Simulation summary

crystal & symmetry & case & method & result \\
\hline
m-hafnia & - & C_O-Cu_i associate, charge 0, at a 4-fold site of O, C1 symmetry, atom: the defect's C, with 1 Cu, 4 Hf and 4 O as neighbours & RPBE at r2SCAN's lattice & Einstein wavenumber ν̃_E in the stiffest direction with the remaining atoms held fixed 765 cm-1 \\
4H-silicon carbide & - & B_Si-N_C associate, 4H polytype, charge 0, C3v symmetry, atom: the defect's N, with 3 Si as neighbours & DFT-r2SCAN & Einstein wavenumber ν̃_E in the stiffest direction with the remaining atoms held fixed 713 cm-1; ν̃_E (intermediate-stiffness axis, all other atoms fixed) 707 cm-1; Einstein-oscillator wavenumber ν̃_E for one atom vibrating along its axis of smallest force constant in an otherwise rigid lattice 460 cm-1 \\
alpha-quartz silicon dioxide & - & Zr_Si-O_i associate, charge -1, C1 symmetry, atom: the defect's O, with 1 Si, 1 O and 1 Zr as neighbours & PBEsol at r2SCAN's lattice & Einstein wavenumber ν̃_E in the stiffest direction with the remaining atoms held fixed 538 cm-1 \\
diamond cubic Si & Fd-3m & N on Si's site next to interstitial H, charge 0, C3v symmetry, atom: the defect's N, with 3 Si and 1 H as neighbours & DFT-r2SCAN & Einstein wavenumber ν̃_E in the stiffest direction with the remaining atoms held fixed 612 cm-1; ν̃_E (intermediate-stiffness axis, all other atoms fixed) 603 cm-1; Einstein-oscillator wavenumber ν̃_E for one atom vibrating along its axis of smallest force constant in an otherwise rigid lattice 354 cm-1 \\